First-principles data

compound, space group, method, remark, highest zone-center phonon [cm⁻¹]
Pd2Ag2Zn, I4/mmm, PBEsol, without LO-TO splitting, 223
AgAsCa4, "P2/m, No. 10", HSE06+D3(BJ), without LO-TO splitting, 207